NbRuN [#129] by BEEF-vdW -> lowest Γ-point phonon frequency excluding acoustic modes (imaginary reported as negative) 87.23 cm-1
Cu4CdHgCl8 [#38] by GFN1-xTB (tight binding) -> lowest Γ-point phonon frequency excluding acoustic modes (imaginary reported as negative) 29.34 cm-1
Mn2IrCo2PtAl2 [#115] by GGA-PBEsol -> lowest Γ-point phonon frequency excluding acoustic modes (imaginary reported as negative) 94.37 cm-1
HfV2N [Cmmm] by SevenNet-l3i5 (machine-learned potential) -> lowest Γ-point phonon frequency excluding acoustic modes (imaginary reported as negative) 75.22 cm-1
MgBeZn2Se4 [#121] by MACE-MPA-0 (machine-learned potential) -> lowest Γ-point phonon frequency excluding acoustic modes (imaginary reported as negative) 75.88 cm-1
AuZn2 [#71] by PET-OMat-S (machine-learned potential) (remark: doubtful) -> lowest Γ-point phonon frequency excluding acoustic modes (imaginary reported as negative) 99.93 cm-1
Nb4Au3 [#191] by PET-MAD-S 1.6 (machine-learned potential) -> lowest Γ-point phonon frequency excluding acoustic modes (imaginary reported as negative) 54.36 cm-1
C15 ZrCo2 [#227], biaxial ε_∥ = +1.5%, (001) plane by EAM (force field) -> lowest Γ-point phonon frequency excluding acoustic modes (imaginary reported as negative) 94.17 cm-1
TiFe2In [#123] by MACE-MPA-0 (machine-learned potential) -> lowest Γ-point phonon frequency excluding acoustic modes (imaginary reported as negative) 88.38 cm-1
ordered Ba0.5Sr0.5F [#166] by PET-MAD-S 1.6 (machine-learned potential) -> lowest Γ-point phonon frequency excluding acoustic modes (imaginary reported as negative) 75.80 cm-1
ordered YP0.8Sb0.2 [#166] by PET-OMAD-S (machine-learned potential) -> lowest Γ-point phonon frequency excluding acoustic modes (imaginary reported as negative) 71.46 cm-1
Hf3Al5 [#47] by SevenNet-l3i5 (machine-learned potential) -> lowest Γ-point phonon frequency excluding acoustic modes (imaginary reported as negative) 81.76 cm-1
Ba2AuNiSb2 [#187] by HSE -> lowest Γ-point phonon frequency excluding acoustic modes (imaginary reported as negative) 42.78 cm-1
Cs3CrO8 [#121] by SevenNet-0+D3(BJ) (machine-learned potential) -> lowest Γ-point phonon frequency excluding acoustic modes (imaginary reported as negative) 47.08 cm-1
SiHBr3 [#173] by vdW-DF-cx (remark: doubtful: it relaxed to a cell whose proportions differ from the given one's by over 8%) -> lowest Γ-point phonon frequency excluding acoustic modes (imaginary reported as negative) 34.79 cm-1
Mg2GeSe4 [Fd-3m] by SevenNet-0 (machine-learned potential) -> lowest Γ-point phonon frequency excluding acoustic modes (imaginary reported as negative) 63.69 cm-1
Co2Al3 [#164] by SevenNet-0 (machine-learned potential) -> lowest Γ-point phonon frequency excluding acoustic modes (imaginary reported as negative) 170.4 cm-1
Fe4Pt3Mn [#47] by MACE-MPA-0 (machine-learned potential) -> lowest Γ-point phonon frequency excluding acoustic modes (imaginary reported as negative) 82.54 cm-1
Zr3Bi2As [#63] by GGA-PBEsol -> lowest Γ-point phonon frequency excluding acoustic modes (imaginary reported as negative) 42.62 cm-1
TiMo5Al2 [#115] by HSE -> lowest Γ-point phonon frequency excluding acoustic modes (imaginary reported as negative) 152.3 cm-1
Y3GaAl3P7 [#160] by PET-MAD-S 1.6 (machine-learned potential) -> lowest Γ-point phonon frequency excluding acoustic modes (imaginary reported as negative) -35.31 cm-1
Ag2TiN2 [#164] by GGA-PBEsol -> lowest Γ-point phonon frequency excluding acoustic modes (imaginary reported as negative) -32.99 cm-1
RuPt [P4/mmm], +2.25% shear strain between [001] and [100] by GGA-PBEsol -> lowest Γ-point phonon frequency excluding acoustic modes (imaginary reported as negative) 159.4 cm-1
Sc2GaAlN4 [#99] by GGA-PBEsol -> lowest Γ-point phonon frequency excluding acoustic modes (imaginary reported as negative) 68.60 cm-1
C5H8F4N2O [#15] by rVV10 -> lowest Γ-point phonon frequency excluding acoustic modes (imaginary reported as negative) 45.30 cm-1
antiperovskite Ba3SnO [Pm-3m], +3% uniaxial strain along [001], other dimensions held by MACE-MPA-0 (machine-learned potential) -> lowest Γ-point phonon frequency excluding acoustic modes (imaginary reported as negative) 40.07 cm-1
SrB6 [#221], -2.25% uniaxial strain parallel to [110] by AM05 -> lowest Γ-point phonon frequency excluding acoustic modes (imaginary reported as negative) 141.7 cm-1
BeMg4S5 [R3m] by PET-OMat-S (machine-learned potential) -> lowest Γ-point phonon frequency excluding acoustic modes (imaginary reported as negative) 48.30 cm-1
TiMnFePt [#216] by rVV10 -> lowest Γ-point phonon frequency excluding acoustic modes (imaginary reported as negative) 172.6 cm-1
HfMnRhNi [P-42m] by PET-OMat-S (machine-learned potential) -> lowest Γ-point phonon frequency excluding acoustic modes (imaginary reported as negative) -43.80 cm-1
AgAlGeSe4 [#82] by PET-OMAD-S (machine-learned potential) -> lowest Γ-point phonon frequency excluding acoustic modes (imaginary reported as negative) 51.52 cm-1
AlMo3 [Fm-3m] by EAM (force field) -> lowest Γ-point phonon frequency excluding acoustic modes (imaginary reported as negative) 182.0 cm-1